At the r²SCAN+rVV10 level, the tetragonal ZrS(001)/hexagonal TaB2(10-12) interface shows a work of separation per unit area of 1.84 J/m², a shortest distance across the interface of 2.41 Å and a contact potential difference Φ(ZrS) − Φ(TaB2) of -0.73 eV. At the r²SCAN+rVV10 level, the orthorhombic GeS(100)/trigonal BaMg2As2(10-11) interface shows a work of separation per unit area of 0.59 J/m², a shortest distance across the interface of 2.52 Å and an interface dipole potential of 0.81 eV. According to r²SCAN+rVV10, the hexagonal MoP(10-11)/tetragonal BaTiO3(100) interface has a shortest distance across the interface of 2.12 Å and an interface dipole potential of -0.19 eV. According to r2SCAN, K dissolved in Co at 400 K has an intergranular segregation free energy of -2.553 eV, a strongest segregation energy of -2.936 eV and a volume misfit of the solute atom of 12.965 Å^3. At the r²SCAN+rVV10 level, the cubic YRh2(100)/orthorhombic LiC(011) interface (remark: this method failed a lab check: work of separation) shows a work of separation per unit area of 1.87 J/m². At the r²SCAN+rVV10 level, RuAl(110) on AlF3(11−20) (rhombohedral trifluoride structure) shows an equilibrium interfacial distance d0 of 2.56 Å. According to r²SCAN+rVV10 with dielectric-dependent hybrid r²SCAN band edges, tetragonal AlGaAs2(100) [zincblende (110)] on a cubic InP(110) substrate (remark: not checked against measurements) has a valence band discontinuity ΔEv (positive if higher in AlGaAs2) of 0.11 eV and a conduction band discontinuity ΔEc (positive if higher in AlGaAs2) of 0.43 eV. At the HSE06 + spin-orbit coupling level, a GaAs/In0.0625Al0.3125Ga0.625As heterostructure grown on GaAs(001) shows a conduction band discontinuity ΔEc (positive if higher in In0.0625Al0.3125Ga0.625As) of 0.188 eV, a valence band discontinuity ΔEv (positive if higher in GaAs) of 0.154 eV, a theoretical bandgap of GaAs of 1.304 eV and a theoretical bandgap of In0.0625Al0.3125Ga0.625As of 1.645 eV. According to r²SCAN+rVV10, monolayer MoSe2 on ZrSiSe has an unrelaxed W_sep of 0.295 J/m², a monolayer–substrate separation of 3.425 Å, a contact work function of 4.968 eV and a vacuum-level shift ΔE_vac upon sheet adsorption of 0.054 eV. According to r2SCAN, Sb in place of Si at the interface of NiSi(010) on Si(001) (0.84×10¹⁴ per cm²) (remark: an idealized interface; this method failed its lab check) has a change in n-type Schottky barrier height (doped − undoped) of -0.11 eV. At the HSE06 with r²SCAN's spin-orbit shift level, a Mo0.75W0.25Te2/PtSe2 van der Waals heterostructure shows a theoretical bandgap of PtSe2 of 1.741 eV and a theoretical bandgap of Mo0.75W0.25Te2 of 1.328 eV. At the r²SCAN with HSE06 band edges level, Sb3Ir on an amorphous HfO2 substrate (remark: a learned potential made the glass; doubtful) shows a p-type SBH of 3.185 eV. According to r²SCAN+rVV10 with HSE06 band edges, the TaC(100)/1L GaSe contact (remark: this method failed a lab check: a barrier's change between two contacts, against spectra) has an n-type SBH of 0.392 eV and a p-type SBH of 2.596 eV. According to r²SCAN+rVV10 with HSE06 band edges, Cr(110) on LiCl(001) (rock salt structure) has an n-type SBH of 2.91 eV. At the r²SCAN with HSE06 band edges level, TaAl3 on N-terminated diamond(001) (remark: this method failed its lab check) shows an n-type SBH of 3.30 eV and a p-type SBH of 2.00 eV. According to r²SCAN+rVV10, the triclinic HfZrO4(001) [baddeleyite (001)]/rhombohedral BaTiF6(10-10) interface has a work of separation per unit area of 1.43 J/m², a shortest distance across the interface of 1.91 Å and an interface dipole potential of 0.17 eV. According to dielectric-dependent PBE0, amorphous Nb2O5 on monolayer WS2 (remark: a learned potential made the glass; this method failed its lab check) has a theoretical forbidden gap width of the dielectric of 5.268 eV. At the r²SCAN+rVV10 level, the cubic V3Ge(100)/monoclinic TiS3(001) interface shows a shortest distance across the interface of 2.25 Å and an interface dipole potential of -1.08 eV. According to r²SCAN+rVV10, the hexagonal Zr3Al3C5(0001)/hexagonal Zr(0001) interface has a work of separation per unit area of 4.10 J/m², a shortest distance across the interface of 2.97 Å and a contact potential difference Φ(Zr3Al3C5) − Φ(Zr) of -0.95 eV. According to r²SCAN+rVV10, the Au(001)–Sr-terminated SrHfO3(010) interface has an equilibrium interfacial distance d0 of 2.61 Å. According to r²SCAN with HSE06 band edges, TiNi on H-terminated diamond(001) (remark: this method failed its lab check) has an n-type SBH of 3.17 eV and a p-type SBH of 2.13 eV. According to r2SCAN, interfacial gallium impurity on silicon lattice sites, ZrSi(001) on Si(111) (sheet concentration of 1.95×10¹⁴ atoms/cm²) (remark: the contact is strongly strained; an idealized interface; this method failed its lab check) has a segregation energy from bulk Si of -0.89 eV, an energy to transfer the dopant from the ZrSi interior to the interface of -0.64 eV and a solute partitioning energy from silicon into ZrSi of -0.25 eV. At the r²SCAN with HSE06 band edges level, the Rh/Ga2AsSb(001) contact (remark: this method failed a lab check: a barrier's change between two contacts on one III–V crystal; this method failed a lab check: a barrier's change between two nitrides or other such compounds on Si or Ge) shows an n-type SBH of 0.20 eV and a p-type SBH of 0.21 eV. According to r²SCAN with hybrid band edges, amorphous Ti0.9Sn0.1O1.71N0.19 deposited on GaN (remark: a learned potential made the glass; this method failed a lab check: barrier for electrons) has a conduction band offset (Ti0.9Sn0.1O1.71N0.19 minus GaN) of 0.298 eV.